DFT results

| Crystal | Space group | Theory | Remark | ΔE_mix vs. Pm AgIn and Pm AuIn [meV per atom] |
|---|---|---|---|---|
| monoclinic Ag2Au3In5 | Pm, #6 | DFT-PBEsol | doubtful: the cell and its end members may not have kept one structure | -20.77 |